reaction H2* → 2 H* on Si-terminated HfSi(210) (axes b < c < a) by harmonic transition-state theory on r²SCAN+rVV10//rev-vdW-DF2 (remark: the same calculation in rev-vdW-DF2 missed its lab check on barriers) => lg(k_fwd/s⁻¹) at 200 °C 7.2, lg(k_fwd/s⁻¹) at 300 °C 8.1, lg(k_fwd/s⁻¹) at 400 °C 8.7, log10 of the backward rate constant in site⁻¹ s⁻¹ at 300 °C and unit coverages 7.4, log10 of the fraction of gas-phase collisions with the surface that lead to reaction at 300 °C -3.0
gas-phase reaction Ti(NiPr2)(OMe)3 → Ti(NHiPr)(OMe)3 + propene by PBE0-D3(BJ) => absolute value of the TS imaginary frequency 714 cm^-1, d(C-H) of the breaking bond in the transition state 1.747 angstrom, d(N-C) of the breaking bond in the transition state 1.570 angstrom, d(N-H) of the forming bond in the transition state 1.121 angstrom